First-principles data

formula & symmetry & case & theory & remark & result \\
\hline
Hf2Si & I4/mcm & 0.2 at.% excess Hf & PBEsol + dilute-defect thermodynamics & the same calculation in r2SCAN missed its lab check on diffusion in compounds & effective activation energy for Hf-vacancy-mediated diffusion in the basal plane at 300 °C (formation + migration) 6.88 eV \\
HfSi & Pnma & Si-rich by 0.2 at.% & PBEsol + dilute-defect thermodynamics & the same calculation in r2SCAN missed its lab check on diffusion in compounds; a lower path may exist & effective activation energy of Hf vacancy diffusion along the c axis at 300 °C (formation + migration) 4.92 eV; effective activation energy for diffusion along c via the Si antisite-vacancy pair at 300 °C (formation + migration) 3.86 eV; effective diffusion activation energy parallel to c at 300 °C, divacancy mechanism, including formation and migration terms 6.17 eV; apparent activation energy for diffusion parallel to c by the Hf interstitial mechanism at 300 °C, formation and migration energies combined 10.87 eV \\
HfSi2 & Cmcm & Hf-rich by 0.2 at.% & RPBE + dilute-defect thermodynamics & the same calculation in r2SCAN missed its lab check on diffusion in compounds; a lower path may exist & effective activation energy of Hf vacancy diffusion along the c axis at 300 °C (formation + migration) 6.82 eV; effective activation energy for diffusion along c via the Si antisite-vacancy pair at 300 °C (formation + migration) 8.24 eV; effective diffusion activation energy parallel to c at 300 °C, divacancy mechanism, including formation and migration terms 4.03 eV; apparent activation energy for diffusion parallel to c by the Hf interstitial mechanism at 300 °C, formation and migration energies combined 5.88 eV \\